DFT results

cubic iridium (space group Fm-3m), migration of a substitutional Cu impurity atom into a neighboring V_Ir, hop length 2.72 Å, hop vector (0, 0.5, 0.5) in units of the lattice vectors a, b, c; RPBE + a wind-force scattering model (remark: the same calculation in r2SCAN missed its lab check; the calculated sign isn't robust; its sign is often wrong in transition metals); wind effective charge–resistivity product K for current along the hop direction (negative if the atom is pushed with the electrons): 5 μΩ·cm
Al5Mo (space group R-3c), jump of one host Al atom into a neighboring Al vacancy, 2.71 Å jump with fractional vector 0.34, 0, 0.08, from the 12c Al site to the 18e Al site; PBEsol + a wind-force scattering model (remark: the same calculation in r2SCAN missed its lab check; the calculated sign isn't robust; its sign is often wrong in transition metals); wind effective charge–resistivity product K for current along the hop direction (negative if the atom is pushed with the electrons): -14 μΩ·cm
Ni5Al3 (space group Cmmm), jump of one host Al atom into a neighboring Al vacancy, 3.28 Å jump with fractional vector 0, -0.44, 0, from the 4j Al site to an equivalent one, with the a axis shorter than b; PBEsol + a wind-force scattering model (remark: the same calculation in r2SCAN missed its lab check; its sign is often wrong in transition metals); wind effective charge–resistivity product K for current along the hop direction (negative if the atom is pushed with the electrons): 102 μΩ·cm
hexagonal ruthenium metal (space group P6_3/mmc), single Ru self-diffusion hop by the vacancy mechanism, hop length 2.64 Å, hop vector (0.33, 0.67, 0.5) in units of the lattice vectors a, b, c; LAK + a wind-force scattering model (remark: the same calculation in r2SCAN missed its lab check; its sign is often wrong in transition metals); wind effective charge–resistivity product K for current along the hop direction (negative if the atom is pushed with the electrons): 174 μΩ·cm
CaSi (space group Cmcm), jump of one host Ca atom into a neighboring Ca vacancy, 3.83 Å jump with fractional vector -0.5, -0.22, -0.5; PBEsol + a wind-force scattering model (remark: the same calculation in r2SCAN missed its lab check; the calculated sign isn't robust); wind effective charge–resistivity product K for current along the hop direction (negative if the atom is pushed with the electrons): -3 μΩ·cm
orthorhombic AlCu3 (space group Pmmn), single Cu self-diffusion hop by the vacancy mechanism, 2.56 Å hop between equivalent Cu(4e) sites, fractional vector (0, 0.5, 0), a < b; RPBE + a wind-force scattering model (remark: the same calculation in r2SCAN missed its lab check); wind effective charge–resistivity product K for current along the hop direction (negative if the atom is pushed with the electrons): -115 μΩ·cm
RhSi (space group P213), jump of one host Si atom into a neighboring Si vacancy, 2.9 Å jump with fractional vector 0.18, 0.32, 0.5; PBEsol + a wind-force scattering model (remark: the same calculation in r2SCAN missed its lab check; the scattering model may not suit this case; may be far off, as the crystal has few carriers; its sign is often wrong in transition metals); wind effective charge–resistivity product K for current along the hop direction (negative if the atom is pushed with the electrons): 61 μΩ·cm
cubic elemental silver (space group Fm-3m), migration of a substitutional Pd impurity atom into a neighboring V_Ag, hop length 2.9 Å, hop vector (0, 0.5, 0.5) in units of the lattice vectors a, b, c; PBEsol + a wind-force scattering model (remark: the same calculation in r2SCAN missed its lab check); wind effective charge–resistivity product K for current along the hop direction (negative if the atom is pushed with the electrons): -109 μΩ·cm
cubic molybdenum (space group Im-3m), migration of a substitutional Pd impurity atom into a neighboring V_Mo, hop length 2.73 Å, hop vector (0.5, 0.5, 0.5) in units of the lattice vectors a, b, c; RPBE + a wind-force scattering model (remark: the same calculation in r2SCAN missed its lab check; its sign is often wrong in transition metals); wind effective charge–resistivity product K for current along the hop direction (negative if the atom is pushed with the electrons): -138 μΩ·cm
orthorhombic TiAl2 (space group Cmmm), single Al self-diffusion hop by the vacancy mechanism, 2b-to-4j atomic jump on the aluminum sublattice, length 2.88 Å, vector (0, -0.17, 0.5) in units of the cell vectors, axes chosen so that a < b; LAK + a wind-force scattering model (remark: the same calculation in r2SCAN missed its lab check; the scattering model may not suit this case; its sign is often wrong in transition metals); wind effective charge–resistivity product K for current along the hop direction (negative if the atom is pushed with the electrons): -54 μΩ·cm
Au (space group Fm-3m), jump of one solute Ag atom into a neighboring Au vacancy, 2.92 Å jump with fractional vector 0, 0.5, 0.5; PBEsol + a wind-force scattering model (remark: the same calculation in r2SCAN missed its lab check; the calculated sign isn't robust); wind effective charge–resistivity product K for current along the hop direction (negative if the atom is pushed with the electrons): -17 μΩ·cm
CuAl2 (space group I4/mcm), jump of one host Al atom into a neighboring Al vacancy, 3.19 Å jump with fractional vector 0.18, -0.5, 0; LAK + a wind-force scattering model (remark: the same calculation in r2SCAN missed its lab check); wind effective charge–resistivity product K for current along the hop direction (negative if the atom is pushed with the electrons): -142 μΩ·cm
cubic copper (space group Fm-3m), migration of a substitutional Al impurity atom into a neighboring V_Cu, hop length 2.53 Å, hop vector (0, 0.5, 0.5) in units of the lattice vectors a, b, c; PBEsol + a wind-force scattering model (remark: the same calculation in r2SCAN missed its lab check); wind effective charge–resistivity product K for current along the hop direction (negative if the atom is pushed with the electrons): -100 μΩ·cm
orthorhombic platinum silicide (space group Pnma), single Pt self-diffusion hop by the vacancy mechanism, hop length 2.9 Å, hop vector (0.01, -0.5, -0.38) in units of the lattice vectors a, b, c; LAK + a wind-force scattering model (remark: the same calculation in r2SCAN missed its lab check; the crystal distorts easily, so it may depend on the cell; its sign is often wrong in transition metals); wind effective charge–resistivity product K for current along the hop direction (negative if the atom is pushed with the electrons): -272 μΩ·cm
tetragonal Al3Ru2 (space group I4/mmm), single Ru self-diffusion hop by the vacancy mechanism, hop length 3.08 Å, hop vector (0, -1, 0) in units of the lattice vectors a, b, c; LAK + a wind-force scattering model (remark: the same calculation in r2SCAN missed its lab check; its sign is often wrong in transition metals); wind effective charge–resistivity product K for current along the hop direction (negative if the atom is pushed with the electrons): -583 μΩ·cm
orthorhombic titanium disilicide (space group Cmcm), single Ti self-diffusion hop by the vacancy mechanism, hop length 3.53 Å, hop vector (1, 0, 0) in units of the lattice vectors a, b, c; PBEsol + a wind-force scattering model (remark: the same calculation in r2SCAN missed its lab check; its sign is often wrong in transition metals); wind effective charge–resistivity product K for current along the hop direction (negative if the atom is pushed with the electrons): -435 μΩ·cm
Al2Sc (space group Fd-3m), jump of one host Sc atom into a neighboring Sc vacancy, 3.27 Å jump with fractional vector 0.25, 0.25, 0.25; LAK + a wind-force scattering model (remark: the same calculation in r2SCAN missed its lab check; its sign is often wrong in transition metals); wind effective charge–resistivity product K for current along the hop direction (negative if the atom is pushed with the electrons): -295 μΩ·cm
W (space group Im-3m), jump of one solute Ag atom into a neighboring W vacancy, 2.74 Å jump with fractional vector 0.5, 0.5, 0.5; LAK + a wind-force scattering model (remark: the same calculation in r2SCAN missed its lab check; its sign is often wrong in transition metals); wind effective charge–resistivity product K for current along the hop direction (negative if the atom is pushed with the electrons): -115 μΩ·cm
rhombohedral calcium disilicide (space group R-3m), single Ca self-diffusion hop by the vacancy mechanism, hop length 3.87 Å, hop vector (0, 1, 0) in units of the lattice vectors a, b, c; r²SCAN + a wind-force scattering model (remark: this method missed its lab check; the scattering model may not suit this case; may be far off, as the crystal has few carriers); wind effective charge–resistivity product K for current along the hop direction (negative if the atom is pushed with the electrons): 52 μΩ·cm
cubic LaAl2 (space group Fd-3m), single Al self-diffusion hop by the vacancy mechanism, hop length 2.88 Å, hop vector (0, 0.25, 0.25) in units of the lattice vectors a, b, c; r²SCAN + a wind-force scattering model (remark: this method missed its lab check; its sign is often wrong in transition metals); wind effective charge–resistivity product K for current along the hop direction (negative if the atom is pushed with the electrons): -125 μΩ·cm
cubic AlZr3 (space group Pm-3m), single Zr self-diffusion hop by the vacancy mechanism, hop length 3.1 Å, hop vector (0.5, 0, 0.5) in units of the lattice vectors a, b, c; r²SCAN + a wind-force scattering model (remark: this method missed its lab check; its sign is often wrong in transition metals); wind effective charge–resistivity product K for current along the hop direction (negative if the atom is pushed with the electrons): 161 μΩ·cm
tetragonal zirconium trialuminide (space group I4/mmm), single Al self-diffusion hop by the vacancy mechanism, tI16 Al3Zr-type cell, Al on 4d to an equivalent Al position, separation 2.83 Å, jump vector (-0.5, -0.5, 0) in units of the lattice vectors; RPBE + a wind-force scattering model (remark: the same calculation in r2SCAN missed its lab check; its sign is often wrong in transition metals); wind effective charge–resistivity product K for current along the hop direction (negative if the atom is pushed with the electrons): -51 μΩ·cm
cubic metallic rhodium (space group Fm-3m), migration of a substitutional Pt impurity atom into a neighboring V_Rh, hop length 2.69 Å, hop vector (0, 0.5, 0.5) in units of the lattice vectors a, b, c; PBEsol + a wind-force scattering model (remark: the same calculation in r2SCAN missed its lab check; the calculated sign isn't robust; its sign is often wrong in transition metals); wind effective charge–resistivity product K for current along the hop direction (negative if the atom is pushed with the electrons): -17 μΩ·cm
monoclinic AlCu (space group C2/m), single Cu self-diffusion hop by the vacancy mechanism, Cu(2a) → Cu(4i) jump, d = 2.54 Å, fractional displacement (0.26, 0, 0.24), 4i site with nearest neighbor Al at 2.38 Å, β = 125°; LAK + a wind-force scattering model (remark: the same calculation in r2SCAN missed its lab check); wind effective charge–resistivity product K for current along the hop direction (negative if the atom is pushed with the electrons): -86 μΩ·cm
tetragonal dihafnium silicide (space group I4/mcm), single Hf self-diffusion hop by the vacancy mechanism, hop length 2.91 Å, hop vector (-0.31, 0.31, 0) in units of the lattice vectors a, b, c; RPBE + a wind-force scattering model (remark: the same calculation in r2SCAN missed its lab check; its sign is often wrong in transition metals); wind effective charge–resistivity product K for current along the hop direction (negative if the atom is pushed with the electrons): 344 μΩ·cm
cubic AlPd (space group P2_13), single Pd self-diffusion hop by the vacancy mechanism, hop length 3 Å, hop vector (0.2, -0.3, 0.5) in units of the lattice vectors a, b, c; r²SCAN + a wind-force scattering model (remark: this method missed its lab check; its sign is often wrong in transition metals); wind effective charge–resistivity product K for current along the hop direction (negative if the atom is pushed with the electrons): -261 μΩ·cm
Ru2Si (space group Pnma), jump of one host Ru atom into a neighboring Ru vacancy, 2.73 Å jump with fractional vector 0.15, 0, -0.35, from the 4c Ru site whose nearest neighbor is Si at 2.45 Å to the 4c Ru site whose nearest neighbor is Si at 2.44 Å; r²SCAN + a wind-force scattering model (remark: this method missed its lab check; the calculated sign isn't robust; its sign is often wrong in transition metals); wind effective charge–resistivity product K for current along the hop direction (negative if the atom is pushed with the electrons): -34 μΩ·cm; wind-force parameter K = Z*_w ρ for c-axis current (negative when the electron wind pushes the atom along the electron flow): -54 μΩ·cm
cubic tantalum metal (space group Im-3m), migration of a substitutional Ir impurity atom into a neighboring V_Ta, hop length 2.86 Å, hop vector (0.5, 0.5, 0.5) in units of the lattice vectors a, b, c; PBEsol + a wind-force scattering model (remark: the same calculation in r2SCAN missed its lab check; its sign is often wrong in transition metals); wind effective charge–resistivity product K for current along the hop direction (negative if the atom is pushed with the electrons): 69 μΩ·cm
Mo3Al (space group Pm-3n), jump of one host Mo atom into a neighboring Mo vacancy, 2.47 Å jump with fractional vector 0.5, 0, 0; LAK + a wind-force scattering model (remark: the same calculation in r2SCAN missed its lab check; the calculated sign isn't robust; its sign is often wrong in transition metals); wind effective charge–resistivity product K for current along the hop direction (negative if the atom is pushed with the electrons): -98 μΩ·cm
Al (space group Fm-3m), jump of one solute Nb atom into a neighboring Al vacancy, 2.83 Å jump with fractional vector 0, 0.5, 0.5; RPBE + a wind-force scattering model (remark: the same calculation in r2SCAN missed its lab check); wind effective charge–resistivity product K for current along the hop direction (negative if the atom is pushed with the electrons): -1229 μΩ·cm
tetragonal pentamolybdenum trisilicide (space group I4/mcm), single Si self-diffusion hop by the vacancy mechanism, 2.45 Å hop between equivalent Si 4a sites, jump vector (0, 0, -0.5) in fractional coordinates; PBEsol + a wind-force scattering model (remark: the same calculation in r2SCAN missed its lab check; the calculated sign isn't robust; its sign is often wrong in transition metals); wind effective charge–resistivity product K for current along the hop direction (negative if the atom is pushed with the electrons): 3 μΩ·cm
TiSi (space group Pnma), jump of one host Si atom into a neighboring Si vacancy, 2.39 Å jump with fractional vector -0.09, 0.5, 0.29; r²SCAN + a wind-force scattering model (remark: this method missed its lab check; may be far off, as the crystal has few carriers; its sign is often wrong in transition metals); wind effective charge–resistivity product K for current along the hop direction (negative if the atom is pushed with the electrons): -77 μΩ·cm; electron-wind force coefficient K, Z_wind × ρ, b-axis current (minus sign means driven along the electron flow): 137 μΩ·cm; wind-force parameter K = Z*_w ρ for c-axis current (negative when the electron wind pushes the atom along the electron flow): -347 μΩ·cm